Computed values

| Compound | Case | Theory | Remark | ⁶⁹Ga isotropic hyperfine coupling constant [MHz] | ⁶⁹Ga principal HFCC (smallest in magnitude) [MHz] | ⁶⁹Ga hyperfine principal value (intermediate in magnitude) [MHz] | ⁶⁹Ga hyperfine coupling Azz (largest-magnitude principal value) [MHz] |
|---|---|---|---|---|---|---|---|
| amorphous InGaZnO4 | Ga atom (neighbours O at 1.81, 1.81 and 1.86 Å; nearest metal Ga at 3.16 Å; 1.88 Å from the defect) with the most spin in its sphere at an O vacancy (charge +1; the missing O was bonded to 2 In and 1 Ga; nearest metals In at 1.7 Å, Ga at 1.9 Å, In at 2.3 Å, Ga at 3.7 Å and Ga at 3.7 Å) | LAK on r2SCAN geometries | not checked against measurements; a learned potential made the glass; the isotropic part lacks core polarization; this form is never the stable one in HSE06 | 808 | 756 | 758 | 908 |